[DFT-PBEsol] NH₂/NH-terminated β-Si₃N₄(0001) (6.0 NH₂ nm⁻², 6.0 NH nm⁻²), band of the symmetric N-H stretch of NH2 bonded to Si (one mode per cell) at the reacting site after the step N-HfCl(NH2)2* + NH3 → N-Hf(NH2)3* + HCl (earlier: HfCl4 binds at N-H and loses Cl as HCl, then NH3 replaces the grafted group's Cl with NH2, releasing HCl (twice)), 1.5 nm² supercell (remark: such values missed their lab check in r2SCAN+rVV10; the product may have lower forms): band position (harmonic approximation) = 3379 cm⁻¹